formula  system  theory  remark  transition-state energy referenced to the vapor-phase reactant [eV]
HCOOH(ads) → HCO(ads) + OH(ads) on Cp-precovered Mo(110) (2.3 (Cp) per nm²)  slab cell with a surface area of 1.75 nm²  optB88-vdW//rev-vdW-DF2  the same calculation in rev-vdW-DF2 missed its lab check on clean surfaces' barriers; any barrier to entering the layer is left out  -1.57